Calculations on the aqueous cleavage of the Si-Ge bond of Si(GeH3)F2-GeH3 (a cluster model of SiGe) by OH⁻ (3 further explicit waters, etchant at 1 mol/L, associative path) with ωB97M-V/SMD//B3LYP-D4 (remark: this method missed its lab check) yield an E_elec(RC) rel. to isolated reactants of -24.5 kJ mol⁻¹, an electronic energy ΔE of transition state 1 (2 hydrogen transfers and Si–O bond formation) referenced to the free reactants of -22.4 kJ mol⁻¹, an electronic energy of adduct IM1 with respect to the separated reactants of -130.2 kJ mol⁻¹, a TS2 electronic energy (Si-Ge bond breaks, vs. free reactants) of -102.6 kJ mol⁻¹, a relative electronic energy of the second intermediate (bond cleaved, new group at the center, separated reactants set to zero) of -110.7 kJ mol⁻¹ and an E_elec(TS3, H transfer) − ΣE_elec(isolated reactants) of -91.7 kJ mol⁻¹.
Calculations on OH⁻ attack on a SiH3-GeH3 cluster representing SiGe with Si–Ge bond rupture in aqueous medium (3 additional explicit water molecules, 1 M etchant, associative mechanism) with ωB97M-V/SMD//B3LYP-D4 (remark: this method missed its lab check) yield an E_elec(RC) rel. to isolated reactants of -18.5 kJ mol⁻¹, an electronic energy change from the separated reactants to the first transition state (forming the Si-O bond) of -12.8 kJ mol⁻¹, an electronic energy of adduct IM1 with respect to the separated reactants of -37.8 kJ mol⁻¹, a relative electronic energy of the second intermediate (bond cleaved, new group at the center, separated reactants set to zero) of -57.8 kJ mol⁻¹, an E_elec(TS3, H transfer) − ΣE_elec(isolated reactants) of -29.0 kJ mol⁻¹ and an electronic energy of the post-reactive complex measured from the reactants at infinite separation of -112.0 kJ mol⁻¹.
With ωB97M-V/SMD//B3LYP-D4, we obtain for the scission of the Si-N bond of Si(OH)3-N(SiH3)2 (a Si3N4 model cluster) by OH⁻ in aqueous solution (3 additional explicit water molecules, 1 M etchant, associative mechanism) (remark: this method missed its lab check) an E_elec(RC) rel. to isolated reactants of -93.5 kJ mol⁻¹, an electronic energy of the first transition state (Si–O bond formation with hydrogen transfer) with respect to the isolated reactants of -36.6 kJ mol⁻¹, an electronic energy of INT (adduct) relative to infinitely separated reactants of -79.1 kJ mol⁻¹, a relative electronic energy of transition state 2 (Si-N scission and H transfer, separated reactants as zero) of -28.4 kJ mol⁻¹ and an electronic energy of the post-reactive complex measured from the reactants at infinite separation of -106.9 kJ mol⁻¹.
With ωB97M-V/SMD//B3LYP-D4, we obtain for the aqueous cleavage of the In-O bond of In(OH)2(H2O)-OIn(OH)2(H2O) (a cluster model of In2O3) by HCl (3 further explicit waters, etchant at 1 mol/L, its parts already together, a path on which the metal first binds the new group) (remark: this method missed its lab check; includes the metal's uptake of water; the metal may hold too few waters; forms with a further bridge, which can be much lower, were left out) an E_elec(RC) rel. to isolated reactants of -160.7 kJ mol⁻¹, an electronic energy change from the separated reactants to the first transition state (forming the In-Cl bond) of -147.9 kJ mol⁻¹, a relative electronic energy of the intermediate with the bond uncleaved and a new ligand other than water at the metal center (separated reactants = 0) of -184.2 kJ mol⁻¹, a relative electronic energy of transition state 2 (In-O scission and H transfer, separated reactants as zero) of -138.9 kJ mol⁻¹ and an electronic energy of the post-reactive complex measured from the reactants at infinite separation of -145.2 kJ mol⁻¹.
Calculations on the aqueous cleavage of the Si-F bond of Si(SiH3)3-F (a cluster model of silicon after a halogen's etch) by acid hydrolysis with H3O⁺ (3 further explicit waters, etchant at 1 mol/L, direct path with no adduct) with ωB97M-V/SMD//B3LYP-D4 (remark: this method missed its lab check; probably too high, as the hydronium must stay beside the bond) yield an E_elec(RC) rel. to isolated reactants of -22.9 kJ mol⁻¹ and an electronic energy of the post-reactive complex measured from the reactants at infinite separation of 7.7 kJ mol⁻¹.
With ωB97M-V/SMD//B3LYP-D4, we obtain for the reaction of PO(OH)2-OSi(OH)3 (phosphosilicate glass model cluster) with HF2⁻ in water to break the P–O bond (3 additional explicit water molecules, 1 M etchant, associative mechanism) (remark: this method missed its lab check) an E_elec(RC) rel. to isolated reactants of -91.1 kJ mol⁻¹, an electronic energy of the first transition state (P–F bond formation with hydrogen transfer) with respect to the isolated reactants of 5.4 kJ mol⁻¹, an electronic energy of INT (adduct) relative to infinitely separated reactants of -14.1 kJ mol⁻¹, an electronic energy of TS2 (P–O bond cleavage and 3 H transfers) relative to separated reactants of 5.6 kJ mol⁻¹ and an electronic energy of the post-reactive complex measured from the reactants at infinite separation of -94.2 kJ mol⁻¹.
With ωB97M-V/SMD//B3LYP-D4, we obtain for the aqueous cleavage of the Ti-N bond of Ti(NH2)3-NHTi(NH2)3 (a cluster model of a nitrogen-rich nitride of Ti) by H2O2 (keeping its O-O bond) (with 3 extra explicit water molecules and 1 M etchant, route where the new group first attaches to the metal) (remark: this method missed its lab check; includes the metal's uptake of water; the metal may hold too few waters; forms with a further bridge, which can be much lower, were left out) an E_elec(RC) rel. to isolated reactants of -457.4 kJ mol⁻¹, an electronic energy of the first transition state (Ti–O bond formation with hydrogen transfer) with respect to the isolated reactants of -449.7 kJ mol⁻¹, an electronic energy of the first intermediate (bond intact, new non-water ligand on the metal) relative to the separated reactants of -484.3 kJ mol⁻¹, an electronic energy of the hydrogen-transfer transition state (TS2) referenced to the infinitely separated reactants of -463.8 kJ mol⁻¹, an electronic energy, with respect to the isolated reactants, of the second intermediate with the bond unbroken and a new group other than H2O bound to the metal centre of -512.4 kJ mol⁻¹ and an electronic energy of the titanium–nitrogen bond cleavage transition state (TS3) referenced to the infinitely separated reactants of -479.5 kJ mol⁻¹.
With ωB97M-V/SMD//B3LYP-D4, we obtain for the attack of aqueous F⁻ that breaks the Si–Si bond of the SiGeSn cluster model Si(SiH3)(SnH3)(OH)-SiH3 (3 additional explicit water molecules, 1 M etchant, associative mechanism) (remark: this method missed its lab check) an E_elec(RC) rel. to isolated reactants of -50.4 kJ mol⁻¹, an electronic energy change from the separated reactants to the first transition state (forming the Si-F bond) of -32.7 kJ mol⁻¹, an electronic energy of adduct IM1 with respect to the separated reactants of -49.7 kJ mol⁻¹, an electronic energy change from the separated reactants to the second transition state, in which the Si–Si bond is cleaved of 8.9 kJ mol⁻¹, a relative electronic energy of the second intermediate (bond cleaved, new group at the center, separated reactants set to zero) of -3.7 kJ mol⁻¹ and an E_elec(TS3, H transfer) − ΣE_elec(isolated reactants) of 2.0 kJ mol⁻¹.
Calculations on the aqueous cleavage of the Si-N bond of Si(OH)3-NHCH3 (a cluster model of SiCN) by H3PO4 (3 further explicit waters, etchant at 1 mol/L, associative path) with ωB97M-V/SMD//B3LYP-D4 (remark: this method missed its lab check) yield an E_elec(RC) rel. to isolated reactants of -95.0 kJ mol⁻¹, an electronic energy change from the separated reactants to the first transition state (forming the Si-O bond) of -85.8 kJ mol⁻¹, an electronic energy of INT (adduct) relative to infinitely separated reactants of -123.7 kJ mol⁻¹, a relative electronic energy of transition state 2 (Si-N scission and H transfer, separated reactants as zero) of -81.5 kJ mol⁻¹ and an electronic energy of the post-reactive complex measured from the reactants at infinite separation of -154.7 kJ mol⁻¹.
Calculations on OH⁻ attack on a Ti(OH)2F-OTi(OH)3 cluster representing TiO2 with Ti–O bond rupture in aqueous medium (hydrolysis reaction, 3 additional explicit waters, etchant concentration 1 mol/L) with ωB97M-V/SMD//B3LYP-D4 (remark: this method missed its lab check; includes the metal's uptake of water; the metal may hold too few waters; forms with a further bridge, which can be much lower, were left out) yield an E_elec(RC) rel. to isolated reactants of -142.7 kJ mol⁻¹, a ΔE‡ for Ti–O cleavage relative to separated reactants of -98.8 kJ mol⁻¹ and an electronic energy of the post-reactive complex measured from the reactants at infinite separation of -113.8 kJ mol⁻¹.
With ωB97M-V/SMD//B3LYP-D4, we obtain for the aqueous cleavage of the Si-N bond of Si(OH)2-NH in the ring Si(OH)2NH(SiH2NH)3 (a cluster model of silicon nitride) by F⁻ (3 additional explicit water molecules, 1 M etchant, associative mechanism) (remark: this method missed its lab check) an E_elec(RC) rel. to isolated reactants of -58.2 kJ mol⁻¹, an electronic energy change from the separated reactants to the first transition state (forming the Si-F bond) of -47.7 kJ mol⁻¹, an electronic energy of adduct IM1 with respect to the separated reactants of -58.7 kJ mol⁻¹, an electronic energy of the hydrogen-transfer transition state (TS2) referenced to the infinitely separated reactants of -3.4 kJ mol⁻¹, an electronic energy of the adduct intermediate IM2 with respect to the separated reactants of -3.5 kJ mol⁻¹ and an electronic energy of INT3 (adduct) relative to the separated reactants of -6.3 kJ mol⁻¹.
With ωB97M-V/SMD//B3LYP-D4, we obtain for Si–O scission by HF(aq) in Si(OH)3-OPO(OH)2 (PSG cluster model) (3 additional explicit water molecules, 1 M etchant, associative mechanism) (remark: this method missed its lab check) an E_elec(RC) rel. to isolated reactants of -65.7 kJ mol⁻¹, an electronic energy of the first transition state (Si–F bond formation with hydrogen transfer) with respect to the isolated reactants of -40.7 kJ mol⁻¹, an electronic energy of INT (adduct) relative to infinitely separated reactants of -85.3 kJ mol⁻¹, a TS2 electronic energy (Si-O bond breaks, vs. free reactants) of -71.1 kJ mol⁻¹ and an electronic energy of the post-reactive complex measured from the reactants at infinite separation of -97.6 kJ mol⁻¹.
Calculations on the aqueous cleavage of the Si-O bond of Si(OH)3-OSi(OH)3 (a cluster model of SiO2) by acid hydrolysis with H3O⁺ (3 further explicit waters, etchant at 1 mol/L, associative path) with ωB97M-V/SMD//B3LYP-D4 (remark: this method missed its lab check; probably too high, as the hydronium must stay beside the bond) yield an E_elec(RC) rel. to isolated reactants of -54.4 kJ mol⁻¹, an electronic energy of the first transition state (Si–O bond formation with hydrogen transfer) with respect to the isolated reactants of 16.3 kJ mol⁻¹, an electronic energy of INT (adduct) relative to infinitely separated reactants of 12.1 kJ mol⁻¹, a relative electronic energy of transition state 2 (Si-O scission and H transfer, separated reactants as zero) of 20.3 kJ mol⁻¹ and an electronic energy of the post-reactive complex measured from the reactants at infinite separation of -37.0 kJ mol⁻¹.
With ωB97M-V/SMD//B3LYP-D4, we obtain for HF-induced Ge-Ge bond breaking in GeHF2-GeH3 (a germanium cluster model) in water (3 additional explicit water molecules, 1 M etchant, associative mechanism) (remark: this method missed its lab check) an E_elec(RC) rel. to isolated reactants of -23.5 kJ mol⁻¹, an electronic energy of the first transition state (Ge–F bond formation with hydrogen transfer) with respect to the isolated reactants of -22.2 kJ mol⁻¹, an electronic energy of adduct IM1 with respect to the separated reactants of -30.7 kJ mol⁻¹, a relative electronic energy of the second intermediate (bond cleaved, new group at the center, separated reactants set to zero) of 119.7 kJ mol⁻¹, an E_elec(TS3, H transfer) − ΣE_elec(isolated reactants) of 120.9 kJ mol⁻¹ and an electronic energy of the post-reactive complex measured from the reactants at infinite separation of -31.1 kJ mol⁻¹.
With ωB97M-V/SMD//B3LYP-D4, we obtain for the aqueous cleavage of the Sn-O bond of Sn(CH3)(OH)2-OSn(OH)2CH3 (a cluster model of a tin-oxo resist) by OH⁻ (3 further explicit waters, etchant at 1 mol/L, hydrolysis) (remark: this method missed its lab check; includes the metal's uptake of water; the metal may hold too few waters; forms with a further bridge, which can be much lower, were left out) an E_elec(RC) rel. to isolated reactants of -147.2 kJ mol⁻¹ and an electronic energy of the post-reactive complex measured from the reactants at infinite separation of -117.8 kJ mol⁻¹.
Calculations on the aqueous oxidation of the Si-Si bond of Si(SiH3)(OH)F-SiH3 (a cluster model of silicon) by HO2⁻ (3 further explicit waters, etchant at 1 mol/L, multistep oxidation) with ωB97M-V/SMD//B3LYP-D4 (remark: this method missed its lab check) yield an E_elec(RC) rel. to isolated reactants of -79.7 kJ mol⁻¹, an electronic energy ΔE of transition state 1 (2 hydrogen transfers and Si–O bond formation) referenced to the free reactants of -35.7 kJ mol⁻¹, an electronic energy of INT (adduct) relative to infinitely separated reactants of -102.8 kJ mol⁻¹, an electronic energy of the second transition state relative to the separated reactants (Si-O forms, Si-Si breaks and O-O breaks) of -68.5 kJ/mol and an electronic energy of the post-reactive complex measured from the reactants at infinite separation of -631.2 kJ mol⁻¹.
Calculations on the aqueous cleavage of the Si-O bond of Si((CH2)3NH2)(OH)2-OSiH3 (a cluster model of a low-k film or a silane's monolayer) by F⁻ (3 additional explicit water molecules, 1 M etchant, associative mechanism) with ωB97M-V/SMD//B3LYP-D4 (remark: this method missed its lab check) yield an E_elec(RC) rel. to isolated reactants of -53.0 kJ mol⁻¹, an electronic energy change from the separated reactants to the first transition state (forming the Si-F bond) of -26.9 kJ mol⁻¹, an electronic energy of INT (adduct) relative to infinitely separated reactants of -35.8 kJ mol⁻¹, a TS2 electronic energy (Si-O bond breaks, vs. free reactants) of -12.7 kJ mol⁻¹ and an electronic energy of the post-reactive complex measured from the reactants at infinite separation of -42.4 kJ mol⁻¹.
With ωB97M-V/SMD//B3LYP-D4, we obtain for Si–O bond cleavage by H3PO4 in the low-k organosilicate cluster model Si(CH3)2(OH)-OH in aqueous solution (1 M etchant, +3 explicit H2O, direct reaction, no adduct formed) (remark: this method missed its lab check) an E_elec(RC) rel. to isolated reactants of -47.9 kJ mol⁻¹, an electronic energy of the transition state relative to the separated reactants (Si-O forms, Si-O breaks and 2 H transfers) of 22.4 kJ/mol and an electronic energy of the post-reactive complex measured from the reactants at infinite separation of -60.5 kJ mol⁻¹.
With ωB97M-V/SMD//B3LYP-D4, we obtain for the reaction of SiH(NH2)2-NHSiH3 (H-rich nitride or polysilazane model cluster) with HF2⁻ in water to break the Si–N bond (3 additional explicit water molecules, 1 M etchant, associative mechanism) (remark: this method missed its lab check) an E_elec(RC) rel. to isolated reactants of -44.2 kJ mol⁻¹, an electronic energy change from the separated reactants to the first transition state (forming the Si-F bond) of -34.3 kJ mol⁻¹, an electronic energy of adduct IM1 with respect to the separated reactants of -114.2 kJ mol⁻¹, a second-transition-state electronic energy ΔE measured from the isolated reactants (Si–F bond making) of -45.6 kJ mol⁻¹, an electronic energy of the adduct intermediate IM2 with respect to the separated reactants of -82.6 kJ mol⁻¹ and an E_elec(TS3, H transfer) − ΣE_elec(isolated reactants) of -51.4 kJ mol⁻¹.
With ωB97M-V/SMD//B3LYP-D4, we obtain for aqueous-phase scission of the gallium–nitrogen bond in Ga(OH)2(H2O)-NH2 (a molecular model for GaN) by H3PO4 (with 3 extra explicit water molecules and 1 M etchant, route where the new group first attaches to the metal) (remark: this method missed its lab check; includes the metal's uptake of water; the metal may hold too few waters) an E_elec(RC) rel. to isolated reactants of -72.2 kJ mol⁻¹, an electronic energy ΔE of transition state 1 (2 hydrogen transfers and Ga–O bond formation) referenced to the free reactants of -53.5 kJ mol⁻¹, a relative electronic energy of the intermediate with the bond uncleaved and a new ligand other than water at the metal center (separated reactants = 0) of -99.3 kJ mol⁻¹, a TS2 electronic energy (Ga-N bond breaks, vs. free reactants) of -45.7 kJ mol⁻¹ and an electronic energy of the post-reactive complex measured from the reactants at infinite separation of -101.9 kJ mol⁻¹.
Calculations on the aqueous cleavage of the Si-O bond of Si-OH at a corner of the cube Si8O12, whose other corners bear H (a cluster model of SiO2) by HF with H3O⁺ (3 further explicit waters, etchant at 1 mol/L, its parts already together, associative path) with ωB97M-V/SMD//B3LYP-D4 (remark: this method missed its lab check) yield an E_elec(RC) rel. to isolated reactants of -37.2 kJ mol⁻¹, an electronic energy ΔE of transition state 1 (2 hydrogen transfers and Si–F bond formation) referenced to the free reactants of -0.2 kJ mol⁻¹, an electronic energy of adduct IM1 with respect to the separated reactants of -45.4 kJ mol⁻¹, an electronic energy of the hydrogen-transfer transition state (TS2) referenced to the infinitely separated reactants of -49.2 kJ mol⁻¹, an electronic energy of the adduct intermediate IM2 with respect to the separated reactants of -63.7 kJ mol⁻¹ and an electronic energy of the silicon–oxygen bond cleavage transition state (TS3) referenced to the infinitely separated reactants of -16.3 kJ mol⁻¹.
Calculations on the oxidation of the Si–H bond in Si(OH)2F-H by peracetic acid in aqueous solution (reactants plus 3 explicit H2O, etchant conc. 1 M, multistep oxidative route) with ωB97M-V/SMD//B3LYP-D4 (remark: this method missed its lab check) yield an E_elec(RC) rel. to isolated reactants of -45.2 kJ mol⁻¹, an electronic energy of the first transition state (Si–O bond formation with hydrogen transfer) with respect to the isolated reactants of -8.5 kJ mol⁻¹, an electronic energy of INT (adduct) relative to infinitely separated reactants of -26.9 kJ mol⁻¹ and an electronic energy of the post-reactive complex measured from the reactants at infinite separation of -502.3 kJ mol⁻¹.
Calculations on hydrolysis of the Si–O bond in the SiO2 cluster model Si(OH)3-OSiH3 by H2O in aqueous solution (no further explicit waters, etchant at 1 mol/L, associative path) with ωB97M-V/SMD//B3LYP-D4 (remark: this method missed its lab check) yield an E_elec(RC) rel. to isolated reactants of -21.6 kJ mol⁻¹, an electronic energy change from the separated reactants to the first transition state (forming the Si-O bond) of 56.9 kJ mol⁻¹, an electronic energy of INT (adduct) relative to infinitely separated reactants of 53.9 kJ mol⁻¹, a relative electronic energy of transition state 2 (Si-O scission and H transfer, separated reactants as zero) of 110.6 kJ mol⁻¹ and an electronic energy of the post-reactive complex measured from the reactants at infinite separation of -0.8 kJ mol⁻¹.
Calculations on the aqueous-phase peracetic acid oxidation of the Si-Ge bond in a SiH(SiH3)2-GeH3 cluster representing SiGe (oxidation in a single elementary step, 1 molar etchant, 3 more waters included explicitly) with ωB97M-V/SMD//B3LYP-D4 (remark: this method missed its lab check) yield an E_elec(RC) rel. to isolated reactants of -30.9 kJ mol⁻¹, an electronic energy of the transition state relative to the separated reactants (Si-O forms, Ge-O forms, Si-Ge breaks, O-O breaks and 2 H transfers) of 73.7 kJ/mol and an electronic energy of the post-reactive complex measured from the reactants at infinite separation of -448.5 kJ mol⁻¹.
Calculations on the solution-phase oxidation by HO2⁻ of the Si–Si linkage in Si(OH)3–SiH3 (a cluster mimicking silicon, with water as solvent) (reactants plus 2 explicit H2O, etchant conc. 1 M, multistep oxidative route) with ωB97M-V/SMD//B3LYP-D4 (remark: this method missed its lab check) yield an E_elec(RC) rel. to isolated reactants of -79.7 kJ mol⁻¹, an electronic energy change from the separated reactants to the first transition state (forming the Si-O bond) of -55.1 kJ mol⁻¹, an electronic energy of INT (adduct) relative to infinitely separated reactants of -73.8 kJ mol⁻¹, an electronic energy of the second transition state relative to the separated reactants (Si-O forms, Si-Si breaks, O-O breaks and H transfer) of -46.5 kJ/mol and an electronic energy of the post-reactive complex measured from the reactants at infinite separation of -622.5 kJ mol⁻¹.
Calculations on the hydrolysis of the Si–C bond of SiF3-CH3 (a low-k organosilicate cluster model) in aqueous solution (+4 explicit H2O, pure H2O, associative) with ωB97M-V/SMD//B3LYP-D4 (remark: this method missed its lab check) yield an E_elec(RC) rel. to isolated reactants of -18.6 kJ mol⁻¹, an electronic energy change from the separated reactants to the first transition state (forming the Si-O bond) of -16.0 kJ mol⁻¹, an electronic energy of adduct IM1 with respect to the separated reactants of -26.9 kJ mol⁻¹, an electronic energy of the hydrogen-transfer transition state (TS2) referenced to the infinitely separated reactants of -15.6 kJ mol⁻¹, an electronic energy of the adduct intermediate IM2 with respect to the separated reactants of -26.2 kJ mol⁻¹ and an E_el(TS3, Si–C breaking and H transfer) − E_el(separated reactants) of 96.0 kJ mol⁻¹.
With ωB97M-V/SMD//B3LYP-D4, we obtain for the aqueous cleavage of the Ge-Si bond of Ge(SiH3)(OH)2-SiH3 (a cluster model of SiGe) by F⁻ (4 further explicit waters, etchant at 1 mol/L, associative path) (remark: this method missed its lab check) an E_elec(RC) rel. to isolated reactants of -49.6 kJ mol⁻¹, an electronic energy change from the separated reactants to the first transition state (forming the Ge-F bond) of -32.4 kJ mol⁻¹, an electronic energy of adduct IM1 with respect to the separated reactants of -41.8 kJ mol⁻¹, a TS2 electronic energy (Ge-Si bond breaks, vs. free reactants) of 52.3 kJ mol⁻¹, a relative electronic energy of the second intermediate (bond cleaved, new group at the center, separated reactants set to zero) of 51.8 kJ mol⁻¹ and an electronic energy change from the separate reactants to transition state 3 (2 hydrogen transfers) of 83.7 kJ mol⁻¹.
With ωB97M-V/SMD//B3LYP-D4, we obtain for the aqueous oxidation of the Si-As bond of SiH2(OH)-AsH2 (a cluster model of arsenic-doped silicon) by peracetic acid (reactants plus 3 explicit H2O, etchant conc. 1 M, multistep oxidative route) (remark: this method missed its lab check) an E_elec(RC) rel. to isolated reactants of -34.0 kJ mol⁻¹, an electronic energy of the first transition state relative to the separated reactants (As-O forms and O-O breaks) of 43.8 kJ/mol, an electronic energy of the first intermediate relative to the separated reactants (with the bond whole after the oxidant has split) of -291.0 kJ/mol, a second-transition-state electronic energy ΔE measured from the isolated reactants (Si–O bond making) of -278.9 kJ mol⁻¹, an electronic energy of the second intermediate relative to the separated reactants (adduct after the oxidant has split) of -317.4 kJ/mol and an electronic energy of the silicon–arsenic bond cleavage transition state (TS3) referenced to the infinitely separated reactants of -293.9 kJ mol⁻¹.
Calculations on the aqueous oxidation of the Si-H bond of Si(GeH3)(OH)2-H (a cluster model of SiGe) by H2O2 (3 further explicit waters, etchant at 1 mol/L, multistep oxidation) with ωB97M-V/SMD//B3LYP-D4 (remark: this method missed its lab check) yield an E_elec(RC) rel. to isolated reactants of -38.5 kJ mol⁻¹, an electronic energy of the first transition state (Si–O bond formation with hydrogen transfer) with respect to the isolated reactants of 17.5 kJ mol⁻¹, an electronic energy of INT (adduct) relative to infinitely separated reactants of 13.8 kJ mol⁻¹, an electronic energy of the second transition state relative to the separated reactants (H-O forms, Si-H breaks, O-O breaks and H transfer) of 65.7 kJ/mol and an electronic energy of the post-reactive complex measured from the reactants at infinite separation of -497.8 kJ mol⁻¹.
With ωB97M-V/SMD//B3LYP-D4, we obtain for the hydrolysis of the Si–C bond in Si(CH2SiH3)(OH)2-CH2SiH3 (a cluster model of SiC or SiCO) by water in aqueous solution (in neat water with 3 additional explicit waters, direct route without adduct formation) (remark: this method missed its lab check) an E_elec(RC) rel. to isolated reactants of -37.8 kJ mol⁻¹, an electronic energy of the transition state relative to the separated reactants (Si-O forms, Si-C breaks and 4 H transfers) of 136.8 kJ/mol and an electronic energy of the post-reactive complex measured from the reactants at infinite separation of -115.3 kJ mol⁻¹.
Calculations on the aqueous cleavage of the Si-O bond of Si(CH=CH2)(OH)2-OSiH3 (a cluster model of a low-k film or a silane's monolayer) by F⁻ (3 additional explicit water molecules, 1 M etchant, associative mechanism) with ωB97M-V/SMD//B3LYP-D4 (remark: this method missed its lab check) yield an E_elec(RC) rel. to isolated reactants of -61.2 kJ mol⁻¹, an electronic energy change from the separated reactants to the first transition state (forming the Si-F bond) of -39.1 kJ mol⁻¹, an electronic energy of INT (adduct) relative to infinitely separated reactants of -49.7 kJ mol⁻¹, a TS2 electronic energy (Si-O bond breaks, vs. free reactants) of -19.9 kJ mol⁻¹ and an electronic energy of the post-reactive complex measured from the reactants at infinite separation of -42.6 kJ mol⁻¹.
With ωB97M-V/SMD//B3LYP-D4, we obtain for the aqueous cleavage of the Si-Cl bond of SiCl3-Cl by HF2⁻ (3 further explicit waters, etchant at 1 mol/L, associative path) (remark: this method missed its lab check) an E_elec(RC) rel. to isolated reactants of -15.8 kJ mol⁻¹, an electronic energy change from the separated reactants to the first transition state (forming the Si-F bond) of -15.6 kJ mol⁻¹, an electronic energy of INT (adduct) relative to infinitely separated reactants of -83.5 kJ mol⁻¹, a TS2 electronic energy (Si-Cl bond breaks, vs. free reactants) of -70.5 kJ mol⁻¹ and an electronic energy of the post-reactive complex measured from the reactants at infinite separation of -148.4 kJ mol⁻¹.